First-principles data

* monoclinic strontium dialuminate (space group C2/c), Ni(Al) defect (site 1 of 2), 1 of 8 replaced: PBEsol+DMFT largest lasting moment of a d shell in the paramagnet 2.685 μB, largest instantaneous moment of a d shell 2.732 μB
* hexagonal Al3Cu3Ni2 (space group P-62m), neutral V(Cu) defect, simulation box of 24 atoms: HSE06 density of states within about 0.4 eV of the Fermi level 0.261 states/eV per atom
* alpha″-Fe8N(1 0 1) surface, 8.3-Å-thick slab: HSE06 net magnetic moment 2.56 μB/atom
* Hf2ZrC3 (space group I4/mmm), (100) surface, 9.8 Å film: rMS-RPBEl work function 2.97 eV